Calculations on Nb3ZrC4 (R-3m, #166) with rVV10 yield a density of states within about 0.4 eV of the Fermi level of 0.341 states/eV per atom.